| crystal | space group | system | theory | remark | hole mass (harmonic mean over directions) [m_e] |
|---|---|---|---|---|---|
| Cd2PI | R3m | - | r²SCAN+rVV10 | - | 0.162 |
| AlBN2 | P3m1 | P = 20 GPa | r2SCAN | - | 0.960 |
| ScGaO3 | C2/m | - | r2SCAN | doubtful | 1.417 |
| TiWO5 | I4mm | keeping the HfWO5 lattice | r2SCAN | doubtful | 1.526 |